PBEsol+SOC run on ReFe₂In (space group Fm3̄m, cubic) finished: calculated band gap = 0.00 eV